Computed values

With WC, we obtain for tetragonal Bi1 Ga2 Sr1 in P4/mmm (keeping the SrSn₂Bi lattice) an average DOS within approximately ±0.2 eV of the Fermi level of 0.424 states/eV per atom. Calculations on orthorhombic N1 Nb2 in Pnnm with GGA-PBEsol yield an average DOS within approximately ±0.2 eV of the Fermi level of 0.467 states/eV per atom, an intraband plasma frequency ωp (isotropic average) of 5.253 eV and a product of resistivity and electron mean free path, averaged over directions of 10.17 10⁻¹⁶ Ω m². Calculations on orthorhombic Cu1 O3 Sr2 in Immm with optB88-vdW yield an average DOS within approximately ±0.2 eV of the Fermi level of 0.124 states/eV per atom. Calculations on orthorhombic Ag4 Ge1 Zn2 in Cmmm with r²SCAN yield an average DOS within approximately ±0.2 eV of the Fermi level of 0.162 states/eV per atom. With HISS+SOC, we obtain for hexagonal Cu1 Ru5 in P6̄m2 an average DOS within approximately ±0.2 eV of the Fermi level of 0.663 states/eV per atom. With GFN1-xTB (tight binding), we obtain for rhombohedral As4 B3 In1 in R3m (at 10 GPa) an average DOS within approximately ±0.2 eV of the Fermi level of 0.211 states/eV per atom. Calculations on trigonal C1 N1 V2 W4 in P3̄m1 (keeping the Ti₄V₂CN lattice) with r²SCAN yield an average DOS within approximately ±0.2 eV of the Fermi level of 0.891 states/eV per atom. Calculations on tetragonal Pd1 Ta1 Zn2 in P4/mmm with OFR2 yield an average DOS within approximately ±0.2 eV of the Fermi level of 0.381 states/eV per atom and a mean carrier speed at the Fermi energy of 5.593 10⁵ m/s.